Calculated properties

Crystal & Space group & Case & Functional & Remark & Single-band carrier concentration at 295 K from the absolute value of the mean R$_{H}$ [×10²² cm⁻³] & μ$_{H}$/λ at 295 K (mean free path λ in nm) [cm²/Vs] \\
\hline
Heusler Cu2HfAl & Fm-3m & r2SCAN structure & r2SCAN + Boltzmann transport with a constant mean free path & this method missed its lab check & 2.79 & 1.89 \\
Sc$_{3}$RhC$_{4}$ & C2/m & at the r2SCAN equilibrium geometry, lattice constants ordered c < a < b & r2SCAN + SOC + Boltzmann transport with a constant mean free path & the same calculation in r2SCAN missed its lab check; so anisotropic that a polycrystal's value can lie far from the mean & 0.481 & 3.14 \\
lacunar spinel GaNb$_{4}$S$_{8}$ & - & geometry optimized at the r²SCAN level & r2SCAN + SOC + Boltzmann transport with a constant mean free path & the same calculation in r2SCAN missed its lab check & 0.636 & 2.21 \\
Ca$_{5}$Au$_{3}$ & I4/mcm & geometry optimized at the r²SCAN level & LAK + Boltzmann transport with a constant mean free path & the same calculation in r2SCAN missed its lab check & 1.14 & 2.36 \\
CaPdPb & Pnma & relaxed using the r2SCAN functional, b the shortest axis and c the longest & PBEsol + Boltzmann transport with a constant mean free path & the same calculation in r2SCAN missed its lab check & 3.43 & 0.942 \\
YNi$_{2}$P$_{2}$ & I4/mmm & geometry optimized at the r²SCAN level & r2SCAN + Boltzmann transport with a constant mean free path & this method missed its lab check & 2.12 & 1.88 \\
Y$_{5}$Ge$_{4}$ & Cmce & r2SCAN-optimized geometry with lattice parameters b < c < a & r2SCAN + Boltzmann transport with a constant mean free path & this method missed its lab check; so anisotropic that a polycrystal's value can lie far from the mean & 0.755 & 2.31 \\
Heusler Rh$_{2}$CuSn & Fm$\bar{3}$m & geometry optimized at the r²SCAN level & r2SCAN + Boltzmann transport with a constant mean free path & this method missed its lab check & 1.47 & 3.16 \\